Computed values

* FeMn2CoAl2 (space group I4/mmm): PBEsol ΔE_mix vs. P4/mmm FeCo₃Al₂ and P4/mmm FeMn₃Al₂ 23.38 meV/atom, Voigt-Reuss-Hill Poisson ratio ν_VRH 0.253, longitudinal wave velocity of the polycrystalline aggregate 6.990 km/s, transverse elastic wave velocity in the polycrystal 4.019 km/s, Debye temperature derived from elastic moduli 587.0 K